| formula | space group | system | theory | remark | result | experiment |
|---|---|---|---|---|---|---|
| Ti₂RuCu | No. 99 | - | r2SCAN meta-GGA | - | density of states within about 0.2 eV of the Fermi energy 0.849 states/eV per atom; ⟨v_F⟩ 2.901 10⁵ m/s | - |
| Sn₃SSe₂ | No. 71 | - | PET-MAD-S 1.6 (machine-learned potential) | without LO-TO splitting | highest optical phonon frequency at Γ 162 1/cm | - |
| SnSi₂O₆ | No. 5 | -0.5% uniaxial strain along [100] | DFT (PBE) | - | V/N 14.8 Å^3/atom | - |
| YSc2InN4 | I4/mmm | - | r2SCAN meta-GGA | - | K_0 191 GPa | - |
| ordered Ge₀.₂₅Si₀.₇₅ | No. 42 | -0.5% uniaxial strain along [001] | PBEsol+SOC | doubtful: the gap is so narrow that the bands may be crossed or inverted | theoretical E_gap 0.02 eV | - |
| Ir₂Sb | No. 225 | - | DFT (PBEsol) | - | density of states within about 0.2 eV of the Fermi energy 0.327 states/eV per atom; ⟨v_F⟩ 9.901 10⁵ m/s; VRH shear modulus G 69.03 GPa; E_Hill 187.6 GPa; stiffness matrix element C11 324.7 GPa; stiffness matrix element C12 169.8 GPa | - |
| InGaAlN₃ | No. 156 | - | DFT (PBE) | - | electron band mass 0.14 m0 | - |
| alpha-quartz silica | No. 154 | +0.8% biaxial strain in the (0001) plane | DFT (PBE) | - | a-axis length 5.069 Å; cell parameter along the c axis 5.508 Å; calculated density 2.442 g/cm^3; mean nearest-neighbour (NN) spacing 1.626 Å; shortest Si–neighbor distance in the first coordination shell 1.626 Å; longest Si–X distance (X = first-shell neighbor) 1.628 Å | unstrained SiO2 (α-quartz, P3121): a = 4.913, c = 5.405 Å, density 2.6 g/cm³ (single crystal) |